r²SCAN gives V3MnAl2 (space group P4mm) a colour CIELAB (L*) of 78, a colour CIELAB (a*) of 0.00, a colour CIELAB (b*) of 1 and a colour CIELAB (C*) of 1.
r²SCAN predicts that Co₂LaSiP (space group I4mm, #107) has a colour CIELAB (L*) of 70, a colour CIELAB (a*) of 5, a colour CIELAB (b*) of 2 and a colour CIELAB (C*) of 5.
r²SCAN predicts that Ni₂CuSe₄ (space group Fd3̄m, #227) has a colour CIELAB (L*) of 77, a colour CIELAB (a*) of -1, a colour CIELAB (b*) of 3 and a colour CIELAB (C*) of 3.
r²SCAN gives PdMg₄Ca (space group Pmma, #51) a colour CIELAB (L*) of 89, a colour CIELAB (a*) of -3, a colour CIELAB (b*) of 0.00 and a colour CIELAB (C*) of 3.
r²SCAN predicts that GaPtMg₂Sr (space group I4mm, #107) has a colour CIELAB (L*) of 85, a colour CIELAB (a*) of 0.00, a colour CIELAB (b*) of 11 and a colour CIELAB (C*) of 11.
r2SCAN+rVV10 predicts that BaAu3As3 (space group Pm-3n) has a colour CIELAB (L*) of 79, a colour CIELAB (a*) of 1, a colour CIELAB (b*) of 5 and a colour CIELAB (C*) of 5.
r²SCAN gives TlSr4Al2O9 (space group I4/mmm) a colour CIELAB (L*) of 36, a colour CIELAB (a*) of 15, a colour CIELAB (b*) of -6 and a colour CIELAB (C*) of 16.
r²SCAN gives Pd₅FeMn₂ (space group I4/mmm, #139) a colour CIELAB (L*) of 82, a colour CIELAB (a*) of -1, a colour CIELAB (b*) of 1 and a colour CIELAB (C*) of 1.
r²SCAN predicts that palladium diselenide (PdSe₂) (space group Pnnm, #58) has a colour CIELAB (L*) of 75, a colour CIELAB (a*) of -1, a colour CIELAB (b*) of 8 and a colour CIELAB (C*) of 8.
r²SCAN predicts that Zn₆RuMg (space group C2/m, #12) has a colour CIELAB (L*) of 80, a colour CIELAB (a*) of 1, a colour CIELAB (b*) of -4 and a colour CIELAB (C*) of 4.
r²SCAN gives Sn₂CuMgLa (space group I4̄m2, #119) a colour CIELAB (L*) of 78, a colour CIELAB (a*) of -1, a colour CIELAB (b*) of 3 and a colour CIELAB (C*) of 3.
r²SCAN gives MnPd4Au4 (space group I4/mmm) a colour CIELAB (L*) of 79, a colour CIELAB (a*) of 1, a colour CIELAB (b*) of 2 and a colour CIELAB (C*) of 2.